Compound & Symmetry & System & Method & Remark & Result \\
\hline
HfZrO₄ & Pc & F–H complex (F_O–Hᵢ), polar orthorhombic phase, Hf and Zr in alternate (001) planes, charge -1, spin 1/2, on the O site with 1 Hf and 2 Zr at a mean 2.11 Å, about C1 symmetry, nucleus: H with 2 Zr at 2.04 to 2.16 Å, 1 Hf at 2.05 Å, 1 F at 2.10 Å and 3 O at 2.24 to 2.32 Å, part of the defect, 2.16 Å from the atom with the most spin & DD-PBE0 on HSE06 geometries & this charge is never the stable one & A_iso(¹H) -19.1 MHz; ¹H anisotropic hyperfine constant b (A∥ = a + 2b) -4.94 MHz; site spin magnetisation (Voronoi-cell integration) 0.070 electrons \\
wurtzite AlN & - & C–H complex (C_N–Hᵢ), charge +1, spin 1/2, about Cs symmetry, nucleus: H with 1 C at 1.10 Å, part of the defect, 1.1 Å from the atom with the most spin & DD-PBE0 on HSE06 geometries & - & A_iso(¹H) -36.6 MHz; ¹H anisotropic hyperfine constant b (A∥ = a + 2b) -15.2 MHz; site spin magnetisation (Voronoi-cell integration) 0.057 electrons \\
zinc-blende SiGe & F-43m & interstitial H, an ordered alloy, charge 0, spin 1/2, about C3v symmetry, nucleus: H with 1 Si at 1.58 Å, part of the defect, 4.33 Å from the atom with the most spin & DFT-HSE06 & this charge is never the stable one; probably depends on the cell's size; sensitive to the k-mesh; rough, as it's sensitive to the k-mesh & A_iso(¹H) 111 MHz; ¹H anisotropic hyperfine constant b (A∥ = a + 2b) 0.04 MHz \\
zinc-blende SiC & - & H in an interstitial position, 3C polytype, charge 0, spin 1/2, about Cs symmetry, nucleus: H with 1 C at 1.08 Å and 1 Si at 1.66 Å, part of the defect, 1.66 Å from the atom with the most spin & r2SCAN on HSE06 geometries & this charge is never the stable one; the cell is far too small for this state & A_iso(¹H) -6.72 MHz; ¹H anisotropic hyperfine constant b (A∥ = a + 2b) 4.91 MHz; site spin magnetisation (Voronoi-cell integration) 0.018 electrons \\